According to DFT-HSE06, LaSc3 (Cmmm) has a formation enthalpy of 0.10 eV atom⁻¹.
According to MACE-MPA-0 (machine-learned potential), KLiO4S (I-4) has a formation enthalpy of -2.04 eV atom⁻¹.
At the MACE-MPA-0 (machine-learned potential) level, Nb4Ni (C2/m) shows a formation enthalpy of 0.02 eV atom⁻¹.
At the r2SCAN+SOC level, ScCu2In3 (P6/mmm) shows a formation enthalpy of -0.03 eV atom⁻¹.